[r²SCAN-D4//PBE0-D3(BJ)] the gas-phase reaction MgCp2(AsH3) → MgCp2 + AsH3 (remark: not checked against measurements; a ligand is only loosely held): bond dissociation enthalpy at 298 K = 6.1 kJ/mol